Computed values

Cr at the Σ5 (310)[001] symmetric tilt grain boundary in fcc Ir, one solute atom per 0.94 nm² / RPBE (remark: the same calculation in r2SCAN missed its lab check) / energy change on moving the solute from a substitutional site in bulk Ir to the most stable segregation site: -0.13 eV
interfacial Ti in the Ir(111)/two-layer graphene coincidence supercell, substituting on the most compressed Ir site, one solute atom per 0.83 nm², matched at 13:16 surface cells, rotated by 13.9°, graphene strained by -0.5% and -0.5% / r2SCAN+rVV10 (remark: not checked against measurements; an idealized interface, with no sites tried inside the graphene) / solute segregation energy, referenced to a substitutional site in bulk Ir (negative values favour segregation): -0.55 eV
Mn at the coincidence-site interface formed by Ir(111) and wurtzite-type AlN(000-1) with N termination, substituting on the most open Ir site, one solute atom per 0.77 nm², matched at 4:3 surface cells, rotated by 30°, AlN strained by 1% and 1% / r2SCAN (remark: not checked against measurements; an idealized interface, with no sites tried inside the AlN) / solute segregation energy, referenced to a substitutional site in bulk Ir (negative values favour segregation): -0.51 eV
Mo at the coherent interface of Ir(111) with Ru(0001), one solute atom per 0.77 nm², matched at 1:1 surface cells, rotated by 0°, Ru strained by 0.5% and 0.5% / r2SCAN (remark: not checked against measurements; an idealized interface, with no sites tried inside the Ru) / energy change on moving the solute from a substitutional site in bulk Ir to the most stable segregation site: 0.18 eV
Pd at the Ir/TiN coincidence phase boundary with (111) planes facing each other and Ti-terminated TiN, substituting on the most open Ir site, one solute atom per 1.02 nm², matched at 16:13 surface cells, rotated by 13.9°, TiN strained by 0.8% and 0.8% / r2SCAN (remark: not checked against measurements; an idealized interface, with no sites tried inside the TiN) / solute segregation energy, referenced to a substitutional site in bulk Ir (negative values favour segregation): -0.21 eV